Calculated properties

In$_3$AsSe$_6$ (P$\bar{1}$, triclinic), interstitial H atom by r²SCAN+rVV10, against HSE06's band edges => defect's deepest level, from the nearer band edge 0.30 eV, defect's donor level, below the conduction-band bottom 0.30 eV, defect's acceptor level, above the valence-band top 1.11 eV, formation energy of interstitial H⁺ at the valence-band top 0.37 eV
Ni$_2$MgO$_4$ (P2/m, monoclinic) by r²SCAN+U => shear modulus 92 GPa, Young's modulus 229 GPa
AlTa$_2$TiB$_4$ (P6$_3$/mmc, hexagonal) by DFT (r2SCAN) => volume 10.9 Å³/atom
Ca3O(CO4) (I4/mcm), (112) surface by DFT (r2SCAN) (remark: may be polar) => surface energy 1.82 J/m2
orthorhombic CoP(011) surface, slab: large by RPBE => adsorption energy of H by RPBE -0.10 eV
Al$_{10}$Mg$_3$Gd$_{12}$Si$_6$O$_{48}$ (R$\bar{3}$, rhombohedral) by DFT (r2SCAN) => calculated band gap 4.30 eV
Pd$_3$IrNi$_4$ (P4/mmm, tetragonal) by DFT (r2SCAN) => density 12.04 g/cm³, energy above competing phases 72 meV/atom, cohesive energy 4.70 eV/atom, states at Fermi level 1.09 per eV per atom
scheelite-type VYO$_4$ by DFT (r2SCAN) => shear modulus 64 GPa, Young's modulus 170 GPa; vs expt.: VYO4 (I41/amd): Young's modulus = 133 GPa